According to HSE06, Hf9 Ni11 (I4/m) (r²SCAN geometry) has a G/A (ballistic) across (001) of 0.305 ×10¹⁵ S/m², a G/A (ballistic) across (100) of 0.294 ×10¹⁵ S/m², a G/A (ballistic) across (110) of 0.291 ×10¹⁵ S/m², a G/A (ballistic) across (101) of 0.312 ×10¹⁵ S/m² and a G/A (ballistic) across (111) of 0.309 ×10¹⁵ S/m².
At the PBEsol level, hexagonal Nb5Ge3 (r²SCAN geometry) shows a G/A (ballistic) across (0001) of 0.319 ×10¹⁵ S/m², a G/A (ballistic) across (10-10) of 0.236 ×10¹⁵ S/m², a G/A (ballistic) across (11-20) of 0.236 ×10¹⁵ S/m² and a G/A (ballistic) across (10-11) of 0.305 ×10¹⁵ S/m².
At the LAK level, LuCuSi (P63/mmc) (r2SCAN structure) shows a G/A (ballistic) across (0001) of 0.192 ×10¹⁵ S/m², a G/A (ballistic) across (10-10) of 0.315 ×10¹⁵ S/m², a G/A (ballistic) across (11-20) of 0.322 ×10¹⁵ S/m² and a G/A (ballistic) across (10-11) of 0.302 ×10¹⁵ S/m².
According to LAK, Ni2 P1 (P-62m) (r²SCAN geometry) has a G/A (ballistic) across (0001) of 0.545 ×10¹⁵ S/m², a G/A (ballistic) across (10-10) of 0.592 ×10¹⁵ S/m², a G/A (ballistic) across (11-20) of 0.608 ×10¹⁵ S/m² and a G/A (ballistic) across (10-11) of 0.555 ×10¹⁵ S/m².
According to r²SCAN with spin–orbit coupling, Ca2Pd2Ge (Fdd2) (r2SCAN structure, axes c < a < b) has a G/A (ballistic) across (001) of 0.0773 ×10¹⁵ S/m², a G/A (ballistic) across (100) of 0.141 ×10¹⁵ S/m², a G/A (ballistic) across (010) of 0.163 ×10¹⁵ S/m², a G/A (ballistic) across (110) of 0.153 ×10¹⁵ S/m², a G/A (ballistic) across (101) of 0.0968 ×10¹⁵ S/m² and a G/A (ballistic) across (011) of 0.0930 ×10¹⁵ S/m².
At the LAK level, Al1 Ni2 V1 (Fm-3m) (remark: not checked against measurements; the lattice has imaginary phonons at 295 K in one or more functionals) shows a G/A (ballistic) across (001) of 0.641 ×10¹⁵ S/m², a G/A (ballistic) across (110) of 0.670 ×10¹⁵ S/m², a G/A (ballistic) across (111) of 0.698 ×10¹⁵ S/m² and a mean ballistic G/A, averaged over all planes of 0.673 ×10¹⁵ S/m².
At the PBEsol level, Al9 Sr5 (R-3m) (r²SCAN geometry) shows a G/A (ballistic) across (0001) of 0.158 ×10¹⁵ S/m², a G/A (ballistic) across (10-10) of 0.366 ×10¹⁵ S/m², a G/A (ballistic) across (11-20) of 0.371 ×10¹⁵ S/m² and a G/A (ballistic) across (10-11) of 0.364 ×10¹⁵ S/m².
According to r²SCAN with spin–orbit coupling, B3 V2 (Cmcm) (remark: not checked against measurements) has a G/A (ballistic) across (111) of 0.766 ×10¹⁵ S/m² and a mean ballistic G/A, averaged over all planes of 0.741 ×10¹⁵ S/m².
According to r²SCAN with spin–orbit coupling, Au1 Na1 Sn1 (Pnma) (r2SCAN-relaxed structure, b < a < c) has a G/A (ballistic) across (001) of 0.286 ×10¹⁵ S/m², a G/A (ballistic) across (100) of 0.212 ×10¹⁵ S/m², a G/A (ballistic) across (010) of 0.345 ×10¹⁵ S/m², a G/A (ballistic) across (110) of 0.315 ×10¹⁵ S/m², a G/A (ballistic) across (101) of 0.265 ×10¹⁵ S/m² and a G/A (ballistic) across (011) of 0.337 ×10¹⁵ S/m².
At the RPBE level, Au1 Cu1 Sn1 (I4/mmm) (remark: not checked against measurements) shows a G/A (ballistic) across (001) of 0.569 ×10¹⁵ S/m², a G/A (ballistic) across (100) of 0.727 ×10¹⁵ S/m², a G/A (ballistic) across (110) of 0.707 ×10¹⁵ S/m², a G/A (ballistic) across (101) of 0.731 ×10¹⁵ S/m², a G/A (ballistic) across (111) of 0.712 ×10¹⁵ S/m² and a mean ballistic G/A, averaged over all planes of 0.682 ×10¹⁵ S/m².
According to HSE06, Sr3 Tl5 (Cmcm) (r2SCAN-relaxed structure, b < a < c) has a G/A (ballistic) across (001) of 0.271 ×10¹⁵ S/m², a G/A (ballistic) across (100) of 0.230 ×10¹⁵ S/m², a G/A (ballistic) across (010) of 0.223 ×10¹⁵ S/m², a G/A (ballistic) across (110) of 0.241 ×10¹⁵ S/m², a G/A (ballistic) across (101) of 0.252 ×10¹⁵ S/m² and a G/A (ballistic) across (011) of 0.254 ×10¹⁵ S/m².
According to PBEsol, P2 Zr1 (Pnma) (r2SCAN-relaxed structure, b < a < c) has a G/A (ballistic) across (001) of 0.0880 ×10¹⁵ S/m², a G/A (ballistic) across (100) of 0.170 ×10¹⁵ S/m², a G/A (ballistic) across (010) of 0.132 ×10¹⁵ S/m², a G/A (ballistic) across (110) of 0.145 ×10¹⁵ S/m², a G/A (ballistic) across (101) of 0.151 ×10¹⁵ S/m² and a G/A (ballistic) across (011) of 0.130 ×10¹⁵ S/m².
According to r²SCAN with spin–orbit coupling, SrHg2In2 (I4/mmm) (r2SCAN structure) has a G/A (ballistic) across (001) of 0.333 ×10¹⁵ S/m², a G/A (ballistic) across (100) of 0.516 ×10¹⁵ S/m², a G/A (ballistic) across (110) of 0.497 ×10¹⁵ S/m², a G/A (ballistic) across (101) of 0.507 ×10¹⁵ S/m² and a G/A (ballistic) across (111) of 0.492 ×10¹⁵ S/m².
At the HSE06 level, AlB2-type CaGa2 (r²SCAN geometry) (remark: the lattice has imaginary phonons at 295 K in one or more functionals) shows a G/A (ballistic) across (0001) of 0.487 ×10¹⁵ S/m², a G/A (ballistic) across (10-10) of 0.437 ×10¹⁵ S/m², a G/A (ballistic) across (11-20) of 0.439 ×10¹⁵ S/m² and a G/A (ballistic) across (10-11) of 0.459 ×10¹⁵ S/m².
At the LAK level, Tl (Fm-3m) (r2SCAN structure) (remark: the lattice has imaginary phonons at 295 K in one or more functionals) shows a G/A (ballistic) across (001) of 0.934 ×10¹⁵ S/m², a G/A (ballistic) across (110) of 0.907 ×10¹⁵ S/m² and a G/A (ballistic) across (111) of 0.963 ×10¹⁵ S/m².
According to PBEsol, B19 MoPt (remark: not checked against measurements) has a G/A (ballistic) across (001) of 0.522 ×10¹⁵ S/m², a G/A (ballistic) across (100) of 0.824 ×10¹⁵ S/m², a G/A (ballistic) across (010) of 0.866 ×10¹⁵ S/m², a G/A (ballistic) across (110) of 0.933 ×10¹⁵ S/m², a G/A (ballistic) across (101) of 0.745 ×10¹⁵ S/m² and a G/A (ballistic) across (011) of 0.842 ×10¹⁵ S/m².